Computed values

r2SCAN meta-GGA predicts that rock-salt SrTe (Fm-3m) has a formation enthalpy of -2.04 eV atom⁻¹.
r2SCAN meta-GGA predicts that ErS2 (P4/nmm) has a formation enthalpy of -1.91 eV atom⁻¹.
r2SCAN meta-GGA predicts that LaPt5Bi (R-3m) (no spin) has a formation enthalpy of -0.68 eV atom⁻¹.
r2SCAN+rVV10 predicts that HgSc2Se4 (P-1) has a formation enthalpy of -1.44 eV atom⁻¹.
r2SCAN meta-GGA predicts that Co3Rh3Ga2B (P-62m) has a formation enthalpy of -0.27 eV atom⁻¹.
r2SCAN+U gives K2FeBr4 (P-1) a formation enthalpy of -1.50 eV atom⁻¹.
r2SCAN meta-GGA predicts that YInF6 (R-3) has a formation enthalpy of -3.59 eV atom⁻¹.
DFT (PBE) gives Li5Lu2B2 (P-6m2) a formation enthalpy of -0.18 eV atom⁻¹.
HSE06+D3 gives Al4SiAs2S (I-42m) a formation enthalpy of -0.46 eV atom⁻¹.
r2SCAN+U predicts that Ca4Fe6O13 (I-43m) has a formation enthalpy of -2.20 eV atom⁻¹.
DFT (PBEsol) gives TlAuTe (P213) a formation enthalpy of -0.10 eV atom⁻¹.
HSE06 hybrid DFT gives Tl2Ti2O7 (C2) a formation enthalpy of -1.94 eV atom⁻¹.
r2SCAN meta-GGA gives MnSn2Se3 (P21/m) a formation enthalpy of -0.58 eV atom⁻¹.
r2SCAN meta-GGA gives CoCuAl2 (Fm-3m) a formation enthalpy of -0.34 eV atom⁻¹.
DFT (PBE) predicts that Cs2LiGdCl6 (Fm-3m) has a formation enthalpy of -2.17 eV atom⁻¹.
r2SCAN meta-GGA gives Cu2CrO5 (I41/a) a formation enthalpy of -1.22 eV atom⁻¹.